Calculations on a sheet of PdNb2Te6 (+1.5% biaxial strain in its plane) with r2SCAN meta-GGA yield a workfunction of 4.9 eV.
Calculations on HfSi3O8 [P2] (-0.75% biaxial strain in the (001) plane) with HSE06@PBE yield a calculated energy band gap of 6.7 eV.
With PET-OMat-S (machine-learned potential), we obtain for CoCu7In4 [P-3m1] an E_f of 0.1 eV atom⁻¹.
With DFT (PBE), we obtain for Ruddlesden–Popper Li2SrNb2O7 [Cmcm] ((001) biaxial strain, ε = -0.75%) an elastic strain energy of 0.980 meV/atom and an average of the two in-plane principal stresses (tension taken as positive) of -1.620 GPa.
With HSE06 hybrid DFT, we obtain for ZnCdTe2 [R3m] a calculated E_g^dir of 1.498 eV.
With DFT (PBE), we obtain for TmFe2C2 [Fddd] a mean atomic volume of 11 Å³/atom.
Calculations on Ba2ScTaO6 [P4/mmm] with DFT (PBE) yield a mean atomic volume of 14 Å³/atom.
With revPBE, we obtain for hexagonal WO3 [P6/mmm] (remark: doubtful: it includes the strain energy of another functional's geometry) a total energy with respect to the P4/ncc structure of 26.35 meV/atom.
With PET-OMAD-S (machine-learned potential), we obtain for Pd2PtCo3O6 [C2/m] a mean atomic volume of 10 Å³/atom.
Calculations on Pb2SnTiO6 [Fm-3m] (-2.25% biaxial strain in (001), no Poisson relaxation) with DFT (PBE) yield a m_h* (harmonic average over directions) of 0.451 m_e.
With GFN1-xTB (tight binding), we obtain for W4Se7S [Cm] ((001) biaxial strain, ε = -2%) (remark: doubtful) an effective mass of electrons of 0.53 m_e.
With DFT (PBEsol), we obtain for SrSc2B2O7 [R32] a mean atomic volume of 16 Å³/atom.